Computed values

Mn2SrBaO6 (space group P-6m2, No. 187)
functional: r2SCAN+U
formation energy per atom: -2.51 eV/atom